Task: estimate the rev-vdW-DF2 result for WF6 on N(CH3)2-precovered (3.2 nm⁻²) Si-terminated tetragonal WSi2(112) (lateral cell area: 1.24 nm²) (remark: this method missed its lab check on clean surfaces).
Answer: adsorption energy (negative if bound) -1.00 eV and change in adsorption energy from the clean surface (positive if weaker) -0.03 eV

Q: What does TASK give for V_O–Se complex near the a-Al2O3/a-InGaZnO4 interface (distance from interface 1 into the amorphous InGaZnO4: 0.2 Å) (remark: one site in one model; a metastable level in HSE06; the glass itself may hold the carrier; the passivant doesn't stay bonded at the defect; includes a wider rearrangement of the stack; an unsure charge correction; its depth differs with its charge; the same calculation in HSE06 missed its lab check)?
A: The transition level above valence band of amorphous InGaZnO4 (+6/+5) is 0.61 eV, the transition level above valence band of amorphous InGaZnO4 (+4/+3) is 1.73 eV and the transition level above valence band of amorphous InGaZnO4 (+3/+2) is 0.85 eV.

Q: What does RPBE on r2SCAN geometries give for W diffusing by the vacancy mechanism in trigonal Ni2Al3 [P-3m1, #164] (Al sublattice, paired with V_Al, rich limits at the elemental references or the onset of spontaneous vacancy formation, other compounds not considered) (remark: the same calculation in r2SCAN missed its lab check; diffusion in real samples may be far faster)?
A: The activation energy of diffusion with equilibrium vacancies (Ni-rich) is 2.68 eV and the activation energy of diffusion with equilibrium vacancies (Al-rich) is 3.67 eV.

Task: estimate the r2SCAN on HSE06 geometries result for the (S_O–Ti_Hf) defect complex in monoclinic hafnium oxide (charge -2, spin 1, on the O site with 3 Hf at a mean 2.08 Å, about C1 symmetry, nucleus: Ti with 6 O at 2.16 to 2.31 Å and 1 S at 2.33 Å, part of the defect and with the most spin) (remark: transition-metal guests' couplings missed their lab check; the orbital term is left out, and may be large; in a test radical the isotropic part was over 25% off the all-electron value).
Answer: axial ⁴⁷Ti hyperfine coupling b (A∥ = a + 2b) -2.58 MHz

Q: What does HSE06-D3(BJ)//r2SCAN+rVV10 give for the reaction La* + 3 Cl* + 2 SMe2(g) → La vacancy + LaCl3(SMe2)2(g) at a top La atom (originally bonded to 8 Cl) on (10-10) facet of LaCl3 (A = 1.96 nm² per surface cell) (remark: not checked against measurements)?
A: The overall reaction energy per atom removed is 3.04 eV.

Task: estimate the r2SCAN meta-GGA result for an ordered alloy formed by replacing 1 out of every 16 Ge atoms with As in germanium [Fd-3m, #227] (neutral Ge15As supercell, space group F-43m, uniaxial tension along [111], all other stress components relaxed).
Answer: true tensile stress (at 15% tensile strain) 11.9 GPa, true tensile stress (at 17.5% tensile strain) 12.4 GPa, true tensile stress (at 20% tensile strain) 12.4 GPa and true tensile stress (at 22.5% tensile strain) 9.88 GPa

Task: estimate the ωB97M-V//ωB97X-D3(BJ) result for the gas-phase dissociative electron attachment e⁻ + AsMe2(NEtMe) → AsMe(NEtMe)⁻ + CH3 (remark: not checked against measurements).
Answer: thermochemical threshold energy at 0 K 1.91 eV

Task: estimate the HISS result for Si on C's site next to interstitial F in 4H-SiC [P63mc] (on the quasi-cubic site of C, net spin 1 μB at charge +2 and 0 μB at charge +1, in a metastable form at charge +1) (remark: one charge is never the lowest (negative U); from an extrapolated curve; such barriers missed their lab check, and real ones can be far lower).
Answer: classical capture barrier from the configuration-coordinate curves (electron capture at charge +2) 1.34 eV

Q: What does HISS give for Cr_Al in rhombohedral lanthanum aluminate (M_tot = 1 μ_B at q = +2, M_tot = 2 μ_B at q = +1) (remark: a lower electronic state was found; such values missed their lab check)?
A: The vertical emission energy if radiative (electron capture at charge +2) is 4.75 eV and the vertical photoionization energy (hole release from charge +2) is 1.41 eV.

Q: What does RPBE//r2SCAN+rVV10 give for the reaction In(CH3CN)* + 3 F* → In vacancy + InF3(CH3CN)(g) at a top In atom (originally bonded to 6 F) on (01-12) facet of InF3 (A = 1.17 nm² per surface cell) (remark: not checked against measurements)?
A: The desorption energy of the etch product is 2.81 eV.

Q: What does r2SCAN+rVV10 give for the etch reaction GaF3(s) + 2 CH3CN(g) → GaF3(CH3CN)2(g) of bulk GaF3 [R-3c]?
A: The overall reaction energy per atom removed is 1.20 eV.

Q: What does ωB97M-V/SMD//B3LYP-D4 give for the AlN model cluster Al(OH)2(H2O)-NHAl(OH)2(H2O) at the first transition state of its aluminum–nitrogen bond cleavage by HF in aqueous medium (3 further explicit waters, etchant at 1 mol/L, a path on which the metal first binds the new group; at this point: Al-F forms)?
A: The Al-N Wiberg bond order (bond to the leaving group) is 0.47, the intrinsic atomic orbital charge on the central Al is 1.49 e, the intrinsic atomic orbital charge on the leaving N is -1.04 e and the Al-F Wiberg bond order (forming bond) is 0.13.